{"compound": "orthorhombic CdSiAsP", "space_group": "I212121", "method": "r2SCAN+rVV10", "κ_lat along the a axis at room temperature from the phonon Boltzmann equation in r2SCAN [W/m·K]": 9.14, "lattice thermal conductivity along the b axis at room temperature (BTE, r2SCAN) [W/m·K]": 8.86, "lattice thermal conductivity along the c axis at room temperature (BTE, r2SCAN) [W/m·K]": 8.21, "cutoff MFP giving half of the total lattice thermal conductivity at room temperature by the BTE with the r2SCAN meta-GGA [nm]": 302.6, "lattice contribution to the thermal conductivity at room temperature (directional average, single isotope per element, r2SCAN + BTE) [W/m·K]": 8.89, "fractional four-phonon contribution to the inverse lifetime of heat-carrying phonons at room temperature from Boltzmann transport theory at the r2SCAN level [%]": 12.0}
{"compound": "hexagonal DyCd2", "space_group": "P6/mmm", "method": "r2SCAN meta-GGA", "electrical resistivity of a square nanowire 8 nm wide at room temperature (r2SCAN, with any SOC correction) [μΩ·cm]": 32.0, "Drude momentum relaxation time of electrons at room temperature in r2SCAN, with any spin-orbit coupling correction included [fs]": 5.8, "ρph(77 K) from Ziman's formula (r2SCAN, with any SOC correction) [μΩ·cm]": 6.66, "plasma frequency ωp (r²SCAN, with any spin-orbit correction) [eV]": 5.41, "relative temperature coefficient of the electron-phonon resistivity, d(ln ρ)/dT, at room temperature [% per K]": 0.339, "maximum-to-minimum directional resistivity ratio from r2SCAN with any spin-orbit coupling correction": 1.20}
{"compound": "tetragonal TaMo2B2", "space_group": "P4/mbm", "method": "r2SCAN meta-GGA", "net magnetization [μB/atom]": 0.00}
{"compound": "stannite-type Cu2ZnSiTe4", "method": "Boltzmann equation in r2SCAN", "Wigner coherence term as a fraction of the total lattice thermal conductivity at room temperature (r2SCAN, Boltzmann transport) [%]": 1.37, "ratio of maximum to minimum directional lattice thermal conductivity at room temperature from the Boltzmann transport equation with the r2SCAN functional": 1.27, "lattice contribution to the thermal conductivity along the least conducting axis at room temperature, calculated by solving the BTE with the r²SCAN functional [W/m·K]": 7.32, "mean fractional phonon linewidth at room temperature from r²SCAN Boltzmann transport calculations [%]": 1.03, "Tr(κL)/3 (r2SCAN, T = 300 K) [W/m·K]": 8.63}
{"compound": "tetragonal ordered CuIn0.5Al0.5Te2", "space_group": "I-4", "method": "r2SCAN+rVV10, quasi-harmonic to first order", "αV/3 at room temperature (r2SCAN) [ppm/°C]": 8.7, "mean linear CTE (300–1000 K, r2SCAN) [ppm/°C]": 9.1, "average Grüneisen parameter at room temperature (r2SCAN)": 1.02, "(∂P/∂T)_V at room temperature (r2SCAN) [MPa/K]": 1.41}
{"compound": "orthorhombic LiCrTiO4", "space_group": "Imma", "method": "r2SCAN+U", "density [g cm⁻³]": 3.94, "energy relative to the most stable decomposition products [meV atom⁻¹]": -5}
{"compound": "Ca4ZnSe5", "space_group": "R3m", "method": "r2SCAN+rVV10", "cell volume per atom [Å³/atom]": 32.1}
{"compound": "TiV3C4", "space_group": "I4/mmm", "method": "r2SCAN meta-GGA", "calculated Eg [eV]": 0.00}
{"compound": "orthorhombic Nb4BeC2", "space_group": "Cmcm", "method": "r2SCAN, from the optical spectrum", "conduction-electron plasma energy [eV]": 3.01}
{"compound": "orthorhombic Sc3TaN4", "space_group": "Cmmm", "method": "r2SCAN meta-GGA", "enthalpy of formation [eV/atom]": -2.00}
{"compound": "chalcopyrite CuGaTe2", "method": "phonons at Γ and the response to a field (r2SCAN+rVV10)", "εs (AMSET input)": 13.4, "ħω_po [meV]": 25}
{"compound": "orthorhombic Sn(PO4)F", "space_group": "Pnma", "method": "r2SCAN meta-GGA", "density [g cm⁻³]": 4.31, "energy relative to the most stable decomposition products [meV atom⁻¹]": -5, "cohesive energy (E_coh) [eV/atom]": 4.99}
{"compound": "Sr3Ga2O6", "space_group": "R-3c", "method": "HSE06 hybrid DFT", "net magnetization [μB/atom]": 0.00}
{"compound": "trigonal Bi2Ge2S5", "space_group": "P-3m1", "method": "r2SCAN+D4", "net magnetization [μB/atom]": 0.00}
{"compound": "orthorhombic Cd2ZnSe3", "space_group": "Imm2", "method": "a photodiode's simulation (drift-diffusion, with HSE06's gap and carriers and r2SCAN+rVV10's spectrum)", "QE (λ = 850 nm) [%]": 0.00}
{"compound": "orthorhombic Y2AuAl", "space_group": "Amm2", "method": "r2SCAN meta-GGA", "enthalpy of formation [eV/atom]": -0.69}